DFT results

DFT-r2SCAN run on orthorhombic MgSiN2, H interstitial defect (remark: in a cell of 32 atoms) finished: binding energy for single-H insertion = -2.85 eV, relaxation volume of one H interstitial = 2.8 Å^3
DFT-r2SCAN run on Al4Tc5Ge6 in I4, H interstitial defect finished: binding energy for single-H insertion = -1.13 eV, relaxation volume of one H interstitial = 4.0 Å^3, ΔM_tot of the cell on adding one H atom = 0.00 μ_B
MS2 run on In3Ca in Pm-3m, H interstitial defect (remark: in a cell of 8 atoms) finished: binding energy for single-H insertion = -0.44 eV, relaxation volume of one H interstitial = 7.0 Å^3
DFT-r2SCAN run on TcW3Si8 in Cmcm, H interstitial defect finished: binding energy for single-H insertion = -1.93 eV, relaxation volume of one H interstitial = 3.7 Å^3, ΔM_tot of the cell on adding one H atom = 0.00 μ_B
DFT-r2SCAN run on LaCo9Si4 in I4/mcm, interstitial H finished: binding energy for single-H insertion = 0.20 eV, relaxation volume of one H interstitial = 2.8 Å^3, ΔM_tot of the cell on adding one H atom = 0.66 μ_B, drop in the cell's total magnetization with one H atom added = -0.66 μ_B
DFT-r2SCAN run on Al5V2Ge in P4/mmm, H interstitial defect finished: binding energy for single-H insertion = -0.77 eV, relaxation volume of one H interstitial = 2.5 Å^3, ΔM_tot of the cell on adding one H atom = 0.00 μ_B
revTPSS run on NbMo3B5 in Cmcm, interstitial H finished: binding energy for single-H insertion = -1.34 eV, relaxation volume of one H interstitial = 2.8 Å^3, ΔM_tot of the cell on adding one H atom = 0.00 μ_B
DFT-r2SCAN run on W2B in P3_221, H interstitial defect finished: binding energy for single-H insertion = -0.86 eV, relaxation volume of one H interstitial = 2.5 Å^3, ΔM_tot of the cell on adding one H atom = 0.00 μ_B
DFT-r2SCAN run on BeRu5W2B2 in P4/mbm, H interstitial defect finished: binding energy for single-H insertion = -0.21 eV, relaxation volume of one H interstitial = 2.4 Å^3, ΔM_tot of the cell on adding one H atom = 0.00 μ_B
DFT-r2SCAN run on Al5Ge in Cmmm, H interstitial defect (remark: sensitive to the k-mesh) finished: binding energy for single-H insertion = -0.78 eV
DFT-r2SCAN run on Zn2Mn5W7Si22 in P4/mmm, H interstitial defect finished: binding energy for single-H insertion = -0.74 eV, relaxation volume of one H interstitial = 3.4 Å^3, ΔM_tot of the cell on adding one H atom = 2.01 μ_B
DFT-r2SCAN run on PtPd6IrCo2 in P4/mmm, H interstitial defect finished: binding energy for single-H insertion = 0.16 eV, relaxation volume of one H interstitial = 1.6 Å^3, ΔM_tot of the cell on adding one H atom = -1.99 μ_B, drop in the cell's total magnetization with one H atom added = 1.99 μ_B
DFT-r2SCAN run on GaRh7Fe6 in R-3, H interstitial defect finished: binding energy for single-H insertion = -0.60 eV, relaxation volume of one H interstitial = 3.2 Å^3, ΔM_tot of the cell on adding one H atom = -0.82 μ_B, drop in the cell's total magnetization with one H atom added = 0.82 μ_B
revTPSS run on alpha-WB in I41/amd, interstitial H (remark: in a cell of 32 atoms) finished: binding energy for single-H insertion = -1.82 eV, relaxation volume of one H interstitial = 2.8 Å^3
DFT-r2SCAN run on Ni24Ru3OsZn4 in Cmmm, interstitial H finished: binding energy for single-H insertion = -0.06 eV, relaxation volume of one H interstitial = 2.0 Å^3, ΔM_tot of the cell on adding one H atom = -0.58 μ_B, drop in the cell's total magnetization with one H atom added = 0.58 μ_B
DFT-r2SCAN run on D0a Ni3Ta, H interstitial defect finished: binding energy for single-H insertion = -0.10 eV, relaxation volume of one H interstitial = 2.2 Å^3, ΔM_tot of the cell on adding one H atom = 0.00 μ_B
DFT-r2SCAN run on Fe2Mn3Ge3 in P6_3/mcm, H interstitial defect finished: binding energy for single-H insertion = -0.24 eV, relaxation volume of one H interstitial = -1.4 Å^3, ΔM_tot of the cell on adding one H atom = -0.94 μ_B, drop in the cell's total magnetization with one H atom added = 0.94 μ_B
DFT-r2SCAN run on CoU6 in I4/mcm, H interstitial defect finished: binding energy for single-H insertion = 0.02 eV, relaxation volume of one H interstitial = 4.0 Å^3, ΔM_tot of the cell on adding one H atom = -2.83 μ_B
DFT-r2SCAN run on HfYB4 in P6/mmm, H interstitial defect finished: binding energy for single-H insertion = -0.36 eV, relaxation volume of one H interstitial = 1.8 Å^3, ΔM_tot of the cell on adding one H atom = 0.00 μ_B
DFT-r2SCAN run on InScLi2O4 in I-4m2, H interstitial defect (remark: may include the filling of a band) finished: binding energy for single-H insertion = -2.27 eV
DFT-r2SCAN run on MoB4 in R-3m, H interstitial defect finished: binding energy for single-H insertion = -1.07 eV, relaxation volume of one H interstitial = 2.0 Å^3
DFT-r2SCAN run on SnZnMg14 in P-6m2, H interstitial defect finished: binding energy for single-H insertion = -0.09 eV, relaxation volume of one H interstitial = 2.7 Å^3, ΔM_tot of the cell on adding one H atom = 0.00 μ_B
DFT-r2SCAN run on AlGa4CoTi in P4/mmm, H interstitial defect finished: binding energy for single-H insertion = -0.85 eV, relaxation volume of one H interstitial = 3.3 Å^3, ΔM_tot of the cell on adding one H atom = 0.00 μ_B
DFT-r2SCAN run on Ir4ZnAl3 in Pmmm, interstitial H finished: binding energy for single-H insertion = -0.98 eV, relaxation volume of one H interstitial = 4.0 Å^3, ΔM_tot of the cell on adding one H atom = 0.00 μ_B
DFT-r2SCAN run on Co3Ta in R-3m, H interstitial defect finished: binding energy for single-H insertion = 0.30 eV, relaxation volume of one H interstitial = 1.1 Å^3, ΔM_tot of the cell on adding one H atom = -0.93 μ_B, drop in the cell's total magnetization with one H atom added = 0.93 μ_B
DFT-r2SCAN run on WV2C3 in Immm, H interstitial defect (remark: in a cell of 12 atoms) finished: binding energy for single-H insertion = -1.47 eV, relaxation volume of one H interstitial = 6.4 Å^3
DFT-r2SCAN run on ordered Ga0.5Al0.5N in Pmc2_1, H interstitial defect finished: binding energy for single-H insertion = -2.95 eV, relaxation volume of one H interstitial = 2.4 Å^3, ΔM_tot of the cell on adding one H atom = 1 μ_B
DFT-PBEsol run on InAuHf in F-43m, H interstitial defect (remark: may include the filling of a band) finished: binding energy for single-H insertion = -0.84 eV
DFT-r2SCAN run on Lu5Pd2Cu in I4/mcm, interstitial H (remark: in a cell of 16 atoms) finished: binding energy for single-H insertion = 1.13 eV, relaxation volume of one H interstitial = 1.5 Å^3
DFT-r2SCAN run on Ga2ZnTi in P4_2/mmc, H interstitial defect finished: binding energy for single-H insertion = -1.04 eV, relaxation volume of one H interstitial = 3.4 Å^3, ΔM_tot of the cell on adding one H atom = 0.00 μ_B
DFT-PBEsol run on GaIr3Zr3Si2 in P-62m, H interstitial defect finished: binding energy for single-H insertion = -0.19 eV, relaxation volume of one H interstitial = 1.5 Å^3, ΔM_tot of the cell on adding one H atom = 0.00 μ_B
DFT-r2SCAN run on Mo3Ge2Si4 in Fmmm, interstitial H finished: binding energy for single-H insertion = -1.18 eV, relaxation volume of one H interstitial = 3.3 Å^3